- strontium subnitride (space group R-3m), crystal structure from r2SCAN: HSE06 + Boltzmann transport with a constant mean free path (remark: not checked against measurements; without dispersion, so weakly bound layers or chains may lie too far apart) [ρ(B) − ρ(0)]/ρ(0) (orbital, B ⊥ J, mean of three axes, Bλ = 100 T nm) 0.19 %, [ρ(B) − ρ(0)]/ρ(0) (orbital, B ⊥ J, mean of three axes, Bλ = 1000 T nm) 15 %, longitudinal orbital MR (three-axis average, field × mean free path = 100 T nm) 0.16 %, longitudinal orbital MR (three-axis average, field × mean free path = 1000 T nm) 14 %
- bare W(110) surface, ordered monolayer of the thiol C11H22S (R-SH → RS* + ½ H2, R = undec-10-enyl): BEEF-vdW on rev-vdW-DF2 geometries (remark: not checked against measurements; a small difference, which magnifies errors) ΔE per added molecule (3.54 → 4.04 molecules/nm², ΔE < 0 favorable) -2.2 eV, ΔE per added molecule (4.04 → 4.72 molecules/nm², ΔE < 0 favorable) -2.8 eV
- low-density amorphous structure of InGaZnO4 at 5.24 grams per cubic centimetre, In atom (bonded to 5 O at 2.09 to 2.22 Å), undefected host, quenched structure no. 4: HSE06 on r²SCAN geometries (remark: such values missed their lab check, which had only other elements; a learned potential made the glass) ¹¹⁵In NMR quadrupolar coupling parameter C_Q 236 MHz
- anatase TiO2 with 1 Pb for Ti and 1 O vacancy in 12 formula units, lowest arrangement found, stress-free, space group P1: r²SCAN+rVV10 (remark: not checked against measurements; the anatase cell is partly reconstructed) Pb-site ECoN 3.8, maximum displacement of lead atoms from their ideal sites 0.43 Å, maximum displacement of oxygen atoms from their ideal sites 1.05 Å
- (0001)-oriented graphite, one impact of a neutral 5 eV Ar atom, incident axis tilted 60° from the surface normal, two top-layer C atoms 1.42 and 1.17 Å off axis, slab T = 0 K, at the time step of largest force on the projectile: PBEsol on r²SCAN geometries (remark: not checked against measurements; one trajectory, not a mean) potential energy relative to the slab at rest and the projectile at infinity 0.94 eV
- Co at the Σ17(410)[001] STGB in fcc Cu, one Cu atom replaced by solute per 0.79 nm² of GB, 2.2 Å from the boundary plane: r²SCAN (remark: this method missed its lab check) segregation energy from substitutional solution in bulk copper (negative when the solute is bound) 0.01 eV
- silicon, C–Cr complex (C_{Si}–Cr_{i}), charge 0, spin 2, about Cs symmetry, nucleus: Si with 1 C at 1.91 Å and 3 Si at 2.37 to 2.42 Å, 3.8 Å from the atom with the most spin: r²SCAN on HSE06 geometries integrated spin magnetization in the atom's Voronoi volume 0.024 electrons
- amorphous Al2O3 with 7.2 OH/nm², reaction O-H* + HfCl4 → O-HfCl3* + HCl at a full inhibitor layer of aniline (bound by aniline + OH* → C6H6N* + H2O; 4.5 per nm²), less one molecule per cell,, 1.11 nm² supercell, gas pressure 10 Pa: transition-state theory on r²SCAN+rVV10 (remark: not checked against measurements; a higher saddle may lie on the way; from a constrained structure, not a true saddle; one patch of a glass that a learned potential made; the slab has a lower form; with estimated vibrations) log10 of the net rate per site in s⁻¹ at 150 °C, for this reaction in the absence of competing ones 1.6, log10 of the net rate per site in s⁻¹ at 250 °C, for this reaction in the absence of competing ones 3.6, log10 of the net rate per site in s⁻¹ at 350 °C, for this reaction in the absence of competing ones 3.5
- bulk solid ZnO (space group P63mc), etch reaction ZnO(s) + 2 HCl(g) + 2 CH3CN(g) → ZnCl2(CH3CN)2(g) + H2O(g): HSE06-D3(BJ)//r²SCAN+rVV10 (remark: only r2SCAN+rVV10 has a lab check's verdict) overall reaction energy per atom removed -1.14 eV
- amorphous In-Ga oxide (In:Ga = 1:1), In atom (bonded to 5 O; 2.11 Å from the defect) at an O vacancy (charge +2; the missing O was bonded to 2 In and 1 Ga; nearest metals In at 2.1 Å, In at 2.7 Å, Ga at 3.0 Å, Ga at 3.1 Å and Ga at 3.2 Å): LAK on r²SCAN geometries (remark: such values missed their lab check, which had only other elements; a learned potential made the glass; includes a lasting rearrangement of the glass) ¹¹⁵In NMR quadrupolar coupling parameter C_Q 277 MHz
- monoclinic HfO2 (space group P21/c), interstitial Cu: r²SCAN with HSE06 band edges (remark: a lower state may be missing; less sure for a partly filled d or f shell; the host's gap may be too narrow) (3+/2+) triple donor level above the valence band 0.92 eV, (3+/2+) triple donor level below the conduction band 4.76 eV, (2+/+) double donor level above the valence band 2.31 eV, (2+/+) double donor level below the conduction band 3.38 eV, (+/-) transition level above the valence band 4.69 eV, (+/-) transition level below the conduction band 0.99 eV
- cyclo[C(CHCH3)CHCHCHCHCH] adsorbed on Ru(0001) precovered with 2.0 CN per nm², in-plane cell area 1.02 nm²: rev-vdW-DF2 shortest C–Ru bond length between adsorbate and surface 2.16 Å, d_max(C-C) within the adsorbate 1.51 Å
- cyclo[CH2CH2CH2CHCHCH] adsorbed on Al-terminated γ-TiAl(110): rev-vdW-DF2 (remark: this method missed its lab check) reaction energy of formation from gaseous CH4 and gaseous H2 5.06 eV
- gas-phase oxidative addition Rh(C2H4)Cp + CH3CH2I → Rh(C2H4)(C2H5)CpI: ωB97X-D3(BJ) ΔSr(T = 298 K, P = 1 bar) -184.1 J/(mol K), ΔZPE of reaction 9.2 kJ/mol
- bare C54-TiSi2(001), O atom (bonded to 2 Si and Ti of the surface) of reacted O3 (split into 3 × O (on Si and Ti)), coverage 0.64 per nm²: PBEsol ΔSCF on r²SCAN+rVV10 geometries (remark: its lab check passed, but had no case like this; the thin slab distorts; the surface is metastable, as it has a lower form; other products may be lower) binding energy of the O 1s photoemission line (zero at the Fermi level, calibrated using one measured line) 531.75 eV
- (101) surface of α-cristobalite SiO2 with 4.9 Q³ silanols/nm², band of the antisymmetric Hf-O stretch of O bonded to C and Hf (one mode per cell) at the reacting site after the step O-H* + Hf(OMe)4 → O-Hf(OMe)3* + MeOH, in-plane cell area of 1.6 nm²: r²SCAN+rVV10 (remark: such values missed their lab check in r2SCAN+rVV10; the product may have lower forms; less sure, as it couples to atoms that were held) harmonic frequency 467 1/cm, harmonic frequency ω of the deuterated analog (D for H) 447 1/cm